First-principles data

amorphous SiO2 with a methylated surface, used as a model of SiOCH, having 2.8 Si-CH3 and 1.4 OH per square nanometer, reaction O-[C4H12NSi]* + Ru(acac)3 → O-Ru(acac)2* + [C4H12NSi]acac (Ru(acac)3 = tris(acetylacetonato)ruthenium) at a full inhibitor layer of bis(dimethylamino)dimethylsilane (bound by SiMe2(NMe2)2 + H* → SiC4H12N* + C2H7N; 0.7 per nm²), 1.45 nm² surface unit cell, gas-phase pressure of 10 Pa by transition-state theory on optB88-vdW//r²SCAN+rVV10 (remark: not checked against measurements; a higher saddle may lie on the way; crowded by its periodic images; one patch of a glass that a learned potential made; the slab may have a lower form; with estimated vibrations) -> common logarithm of the net per-site reaction rate in s⁻¹ at 150 °C, competition from other reactions ignored -33.5, common logarithm of the net per-site reaction rate in s⁻¹ at 250 °C, competition from other reactions ignored -27.5, common logarithm of the net per-site reaction rate in s⁻¹ at 350 °C, competition from other reactions ignored -23.9